DFT results

When Cl6KNaTh (space group P-31c) is calculated with r2SCAN+rVV10, the nearest-neighbour bond length d(Th–Cl) is 2.69 Å, the nearest-neighbour bond length d(Na–Cl) is 2.78 Å and the nearest-neighbour bond length d(K–Cl) is 3.10 Å.